Calculated properties

NbCoP in No. 189, (101̄0) facet, d_slab = 5.2 Å by DFT (PBEsol) => surface energy per unit area 2.90 J/m2
MgBi₂O₄ in No. 12, (010) facet, d_slab = 6.7 Å by HSE06 hybrid DFT => surface energy per unit area 0.63 J/m2
Y3Cu4Zn2 in C2/m, (010) surface, 8.5 Å film by DFT-LDA (remark: doubtful: it includes the strain energy of another functional's geometry) => surface energy per unit area 1.47 J/m2
CaYAgAl in No. 216, (110) facet, d_slab = 5.1 Å by PET-OMat-S (machine-learned potential) => surface energy per unit area 0.70 J/m2
HfPd₂Au in No. 123, (110) facet, d_slab = 12.1 Å by r2SCAN+SOC (remark: doubtful: it includes the strain energy of another functional's geometry) => surface energy per unit area 1.40 J/m2
MgHf2Ir3 in P4/mmm, (101) surface, 15.0 Å film by HSEsol (remark: doubtful: it includes the strain energy of another functional's geometry) => surface energy per unit area 2.52 J/m2
Zr₄PtSi in No. 124, (101) facet, d_slab = 8.3 Å by HSE12 (remark: doubtful: it includes the strain energy of another functional's geometry) => surface energy per unit area 1.95 J/m2
MgCd₂Se₃ in No. 12, (100) facet, d_slab = 11.8 Å by r2SCAN meta-GGA => surface energy per unit area 0.64 J/m2
cesium hexachlorocerate(IV) (Cs₂CeCl₆) in No. 164, (0001) facet, d_slab = 18.0 Å by DFT (PBEsol) => surface energy per unit area 0.06 J/m2
MgLa₂Cu₂ in No. 127, (101) facet, d_slab = 3.5 Å by vdW-DF-C09 (remark: doubtful: it includes the strain energy of another functional's geometry) => surface energy per unit area 1.46 J/m2
TiCu2 in Cmcm, (010) surface, 6.8 Å film by DFT-LDA (remark: doubtful: it includes the strain energy of another functional's geometry) => surface energy per unit area 1.99 J/m2
Pd3Au2Al in Cmmm, (010) surface, 6.2 Å film by DFT-LDA (remark: doubtful: it includes the strain energy of another functional's geometry) => surface energy per unit area 2.02 J/m2
CsC₂N₅ in No. 15, (001) facet, d_slab = 6.0 Å by DFT-LDA (remark: doubtful: it includes the strain energy of another functional's geometry) => surface energy per unit area 0.16 J/m2
lithium hexafluoroplatinate(IV) (Li₂PtF₆) in No. 136, (100) facet, d_slab = 4.6 Å by HSE06 hybrid DFT (remark: doubtful: it includes the strain energy of another functional's geometry) => surface energy per unit area 1.08 J/m2
Co₅Si in No. 123, (110) facet, d_slab = 5.4 Å by r2SCAN meta-GGA (remark: doubtful: it includes the strain energy of another functional's geometry) => surface energy per unit area 2.14 J/m2
CoAg2Al2 in R3m, (11-20) surface, 5.6 Å film by EAM (force field) => surface energy per unit area 1.21 J/m2
MgCu₃Zn₂ in No. 194, (101̄0) facet, d_slab = 3.6 Å by HSE03 (remark: doubtful: it includes the strain energy of another functional's geometry) => surface energy per unit area 1.23 J/m2
Fe₃Ni₂ in No. 53, (100) facet, d_slab = 8.0 Å by DFT (PBEsol) => surface energy per unit area 2.51 J/m2
TiV2Ru in F-43m, (110) surface, 10.6 Å film by DFT-LDA (remark: doubtful: it includes the strain energy of another functional's geometry) => surface energy per unit area 2.94 J/m2
LaZnGa₃ in No. 11, (001) facet, d_slab = 17.1 Å by HSE06 hybrid DFT (remark: doubtful: it includes the strain energy of another functional's geometry) => surface energy per unit area 0.94 J/m2
V₂Ru₂Ga in No. 63, (110) facet, d_slab = 8.9 Å by DFT-LDA (remark: doubtful: it includes the strain energy of another functional's geometry) => surface energy per unit area 3.26 J/m2
ZrRh3Ge2 in P63/mmc, (10-10) surface, 7.3 Å film by DFT-LDA (remark: doubtful: it includes the strain energy of another functional's geometry) => surface energy per unit area 2.28 J/m2
Ta₅Mo₂ in No. 166, (0001) facet, d_slab = 13.0 Å by r2SCAN meta-GGA => surface energy per unit area 3.47 J/m2
Ta3Mo4Cr in P4/mmm, (110) surface, 11.1 Å film by DFT (PBEsol) => surface energy per unit area 2.94 J/m2
ordered Cd₀.₄Zn₀.₆S₀.₄Te₀.₆ in No. 160, (112̄0) facet, d_slab = 4.2 Å by PET-OMat-S (machine-learned potential) => surface energy per unit area 0.14 J/m2
Mo₃Al₈ in No. 12, (100) facet, d_slab = 9.0 Å by r2SCAN+SOC => surface energy per unit area 2.44 J/m2
Ni3Ge in I4/mmm, (100) surface, 9.0 Å film by PET-OMat-S (machine-learned potential) => surface energy per unit area 1.82 J/m2
ScNi₄As₂ in No. 136, (001) facet, d_slab = 9.3 Å by r2SCAN meta-GGA => surface energy per unit area 1.72 J/m2
Mn₃Co in No. 194, (0001) facet, d_slab = 3.9 Å by DFT-LDA (remark: doubtful: it includes the strain energy of another functional's geometry) => surface energy per unit area 3.25 J/m2
ordered Mg₀.₄Cd₀.₂Zn₀.₄Te in No. 119, (100) facet, d_slab = 8.9 Å by r2SCAN meta-GGA => surface energy per unit area 0.32 J/m2
CoPt₅Ni₄ in No. 123, (110) facet, d_slab = 5.7 Å by SevenNet-0 (machine-learned potential) => surface energy per unit area 2.18 J/m2
SrAg₅In in No. 119, (100) facet, d_slab = 3.6 Å by BEEF-vdW (remark: doubtful: it includes the strain energy of another functional's geometry) => surface energy per unit area 0.67 J/m2